- one Kr atom on free-standing monolayer h-BN with a triangular 16-atom hole (ten B and six N) whose 12 rim atoms are replaced by O, the relaxed defect's two sides differ, and one is called the upper, in its physisorption well on the upper side: r²SCAN+rVV10 calculated Eg at Γ (112-atom periodic sheet) 5.56 eV
- polar o-HfO2 co-doped on the cation sublattice with La (3.12%) and P (3.12%), stress-free, one SQS (Hf30LaPO64), homogeneous switching, polar layers become spacers and spacers become polar: r2SCAN (remark: not checked against measurements) relative energy of the reversed state (initial state = 0, dopants not redistributed) 8.1 meV per formula unit, ferroelectric polarization Ps along c, half of the total reversal 2P_s 44.6 μC cm⁻²
- amorphous Ga-Zn oxide (Ga:Zn = 1:1), O atom (bonded to 1 Ga and 2 Zn; to 1 Ga and 3 Zn without the defect; 3.24 Å from the defect) at an O vacancy holding one H (charge -1; as H on metal; the missing O was bonded to 1 Ga and 2 Zn; nearest metals Zn at 1.5 Å, Zn at 2.1 Å, Ga at 2.7 Å, Ga at 2.9 Å and Ga at 3.4 Å): r2SCAN (remark: not checked against measurements; a learned potential made the glass; metals trap two of the electrons; without the cell's charged background, about 0.2 eV higher per unit of positive charge; with the core hole its sign may differ) initial-state O 1s core-level binding energy shift relative to the O average in the defect-free film -0.23 eV, change in the atom's initial-state O 1s binding energy on introducing the defect -0.05 eV
- CHCHCH* → CHCHC* + H* on θ-CuAl2(101) (Al/Cu-terminated): optB88-vdW//rev-vdW-DF2 (remark: the same calculation in rev-vdW-DF2 missed its lab check; the surface itself rearranges) activation energy from the adsorbed reactant 1.34 eV